{"formula": "amorphous InGaZnO4 of low density (5.53 g/cm³)", "case": "O atom (bonded to 2 Ga and 1 Zn; 2.95 Å from the defect) at an O vacancy holding one H (charge -1; as H on metal; the missing O was bonded to 1 In and 2 Ga; nearest metals Ga at 1.6 Å, In at 2.3 Å, Ga at 2.6 Å, Zn at 3.5 Å and Ga at 3.5 Å)", "xc": "DFT (r2SCAN)", "remark": "such values missed their lab check; a learned potential made the glass; metals trap two of the electrons, and in HSE06 such forms are almost never as stable as charge +1; includes a lasting rearrangement of the glass", "¹⁷O quadrupole coupling constant (C_Q) [MHz]": 5.15, "EFG asymmetry parameter η": 0.81}